Computed values

Calculations on the reconstructed clean β-Ga<sub>2</sub>O<sub>3</sub>(010) surface after adsorption of 10.2 HBr molecules per nm² (1.37 nm² cell) with r²SCAN+rVV10 (remark: a rebuilt layer, which a real surface needn't reach) yield an initial mean Bader charge of surface O later bonded to 1 added H of -1.28 e, a mean Bader charge of surface O bonded to 1 added H, after modification of -1.29 e, a d<sub>bb</sub>(O–Ga), mean over intact back bonds, before modification, surface O bonded to 1 added H of 1.909 Å and an average backbond length to Ga after the modification for surface O bound to 1 of the added H (intact backbonds only) of 1.913 Å.
With r2SCAN meta-GGA, we obtain for B on Si's site next to interstitial Na in α-quartz SiO2 (space group P3221) (charge 0, atom: Na with 6 O at 2.14 to 2.54 Å and 1 B at 2.64 Å, part of the defect) a ground-state q<sub>Bader</sub>(Na) of 0.87 e.
Calculations on a Si atom (bonded to 3 O at 1.62 to 1.72 Å and 1 Si at 2.36 Å; 1.3 Å from the defect's centre; 3.5 Å into the amorphous SiO2 from the electrode's outer plane) at an O vacancy (3.8 Å into the amorphous SiO2 from the electrode's outer plane) in a stack of amorphous SiO<sub>2</sub> sandwiched between TiN(001) electrodes with 1.7 additional O atoms/nm² with r2SCAN meta-GGA (remark: one small model of the interface) yield a Bader partial charge q of silicon (ground state) of 2.41 e and a number of screening electrons drawn onto the core-hole atom in states within roughly 1 eV of the Fermi energy of 0.10.
With PBEsol ΔSCF on r²SCAN+rVV10 geometries, we obtain for a surface Ru atom (bonded to 6 Al and 4 Ru, and to N of the adsorbate; 0.2 Å above the adsorbate-free surface's top heavy atom) beside intact adsorbed SiH3(NMe2) on bare RuAl(110) (coverage 1.00 per nm²) (remark: its lab check passed, but had no case like this; at best metastable, as a reacted form is lower) a Ru 3d5/2 relative binding energy (substrate line set to zero) of 0.22 eV.
With r²SCAN+rVV10, we obtain for polar orthorhombic Hf<sub>0.5</sub>Zr<sub>0.5</sub>O<sub>2</sub> (space group 29) with a cation-site Si fraction of 6.25% ((111) film at -1% biaxial strain, one quasi-random Hf15Zr15Si2O64 cell, uniform polarization reversal with the polar and spacer layers swapping roles) a mean anion–cation relative displacement of 0.445 Å and an effective charge per anion over the polarisation reversal path of -1.94 e.
Calculations on the reaction Al(CH3)3Br* + ScBr2* → Al(CH3)2Br* + Sc(CH3)Br2* on Al/Sc-terminated Al3Sc(111) with RPBE//rev-vdW-DF2 (remark: an adsorbate has partly split; the saddle is only one stage's, and another may be higher; DFT didn't follow the whole path) yield an activation energy relative to the separately adsorbed reactants of 0.34 eV.
With harmonic transition-state theory on rev-vdW-DF2, we obtain for SiCl<sub>3</sub>N(CH<sub>3</sub>)<sub>2</sub>* → SiCl<sub>2</sub>N(CH<sub>3</sub>)<sub>2</sub>* + Cl* on C49 TiSi<sub>2</sub>(021) (Si-terminated, a < c < b setting) (remark: this method missed its lab check on barriers) a log10(k<sub>1</sub>/s⁻¹), forward step, T = 200 °C of 4.5, a log10(k<sub>1</sub>/s⁻¹), forward step, T = 300 °C of 5.7, a log10(k<sub>1</sub>/s⁻¹), forward step, T = 400 °C of 6.6, a log10 of the reverse reaction rate per site in s⁻¹ at unit coverages and 300 °C of -2.6 and a log10 of the reaction probability per gas-surface collision at 300 °C of -6.4.
Calculations on the band of the scissor of NH2 bonded to Al (one mode per cell) at the reacting site after the step N-H* + SiMe3(NMe2) → N-SiMe3* + HNMe2 on NH<sub>2</sub>/H-terminated AlN(10-10) (one NH<sub>2</sub> on each surface Al, one H on each surface N) (0.9 nm² cell) with rev-vdW-DF2 (remark: the product may have lower forms) yield a harmonic wavenumber of 1533 cm-1.
With ωB97M-V/SMD//B3LYP-D4 with no outer waters, we obtain for [Ge(C<sub>2</sub>O<sub>4</sub>)(OH)<sub>2</sub>(H<sub>2</sub>O)<sub>2</sub>] dissolved in water (octahedral, singlet, ligand bound by 2 carboxyl O; ligand, in any protonation state: oxalate) a smallest Wiberg bond index for carboxy O atoms bound to Ge of 0.49, a largest Wiberg bond index between Ge and a carboxyl O of the ligand of 0.50, a lowest Ge–OH Wiberg bond index of 0.71, a Ge–OH Wiberg bond order (highest value) of 0.72, a minimum germanium–water Wiberg bond index of 0.34 and a max. WBI(Ge–OH2) of 0.37.
With r²SCAN-D4/SMD//B3LYP-D4, we obtain for the scission of the B–O bond in the borosilicate glass model cluster B(OH)<sub>2</sub>-OSi(OH)<sub>3</sub> by aqueous HF<sub>2</sub>⁻ (3 further explicit waters, etchant at 1 mol/L, an alternative to the lowest path found, associative path) (remark: this method missed its lab check) a Gibbs energy of activation at 25 °C taken as the largest increase from the reactants or any preceding minimum of 34.4 kJ mol⁻¹.
Calculations on interstitial H near the interface of amorphous HfO2 on amorphous InGaZnO4 (5.4 Å into the amorphous InGaZnO4 from interface 2, bonded to 1 O at charge +1, bonded to 1 O at charge -1) with HSE06 hybrid DFT (remark: one site in one model; shallow levels aren't counted; its depth differs with its charge) yield a lowest-formation-energy charge state across the whole amorphous InGaZnO<sub>4</sub> band gap of 1 e.
With HSE06 + Boltzmann transport with a constant relaxation time, we obtain for Na2Ca2Ta3O10 (space group I4/mmm) (r2SCAN structure) (remark: the same calculation in r2SCAN missed its lab check on Hall coefficients for a constant mean free path; the mean Hall coefficient's sign depends on the scattering that is assumed; may not be converged; so anisotropic that a polycrystal's value can lie far from the mean; numerically unsure, as it hardly conducts in one direction) an initial slope dρ_H/dB of the ordinary Hall resistivity for B ∥ a at 295 K (negative if electron-like) of 45.3 ×10⁻¹⁰ m³/C, a normal Hall coefficient at 295 K in a weak magnetic field parallel to c (negative for n-type conduction) of -14.0 ×10⁻¹⁰ m³/C and an orientation-averaged normal Hall coefficient at 295 K (low field, negative for n-type conduction) of 25.6 ×10⁻¹⁰ m³/C.
With transition-state theory on r²SCAN+rVV10, we obtain for the reaction Mo(C6H6)2 → C12H11Mo* + H* (by C-H scission) at a full inhibitor layer of aniline (bound by aniline → C6H6N* + ½ H2; 2.6 per nm²) on bare Mo(110) surface (1.54 nm² cell, gas at 10 Pa) (remark: not checked against measurements; an unconfirmed saddle; the inhibitors move aside, over an unknown barrier; with estimated vibrations) an Arrhenius activation energy for reaction from the adsorbed state (250 °C) of 1.79 eV, a log10 of the first-order pre-exponential factor for reaction of the adsorbed species in s⁻¹ at 250 °C of 11.8, a base-10 logarithm of the unimolecular rate constant from the adsorbed state in s⁻¹ at 250 °C of -5.5 and a decadic logarithm of the reverse reaction rate constant, k in s⁻¹, at 250 °C of 10.2.
Calculations on the reaction N-H* + MoO2(acac)2 → N-MoO2(acac)* + Hacac (MoO2(acac)2 = bis(acetylacetonato)dioxomolybdenum) at a full inhibitor layer of acetic acid (bound by AcOH + NH2* → C2H3O2* + NH3; 4.3 per nm²), less one molecule per cell, on amorphous Si<sub>3</sub>N<sub>4</sub> with 4.3 NH<sub>2</sub> and 4.3 NH per 100 Å² of surface (1.16 nm² cell) with rev-vdW-DF2//r²SCAN+rVV10 (remark: not checked against measurements; crowded by its periodic images; its edge-sharing tetrahedra may be unusually reactive; one patch of a glass that a learned potential made; the slab has a lower form) yield a reaction barrier from the adsorbed state of 1.57 eV.
Calculations on [Ru(SO<sub>4</sub>)<sub>2</sub>(H<sub>2</sub>O)<sub>4</sub>]⁻ in aqueous solution (octahedral, doublet, ligand bound by 2 sulfuryl O; ligand, in any protonation state: sulfate) with ωB97M-V/SMD//B3LYP-D4 with 12 explicit outer waters yield a Σq_IAO(outer H2O) of -0.12 e.
Calculations on one Ru atom on free-standing graphene with a divacancy whose 4 rim atoms are replaced by N with RPBE on r²SCAN+rVV10 geometries (remark: the same calculation in r2SCAN+rVV10 missed its lab check) yield an adsorption energy at the most stable site, relative to the isolated atom (positive = bound) of 5.88 eV, an energy at the penetration transition state, referenced to the free atom of -5.77 eV, a ΔE at the most stable site, relative to an adatom on the defect-free sheet of -4.96 eV and a transition-state energy for passing through the sheet, relative to an adatom on the pristine sheet of -4.85 eV.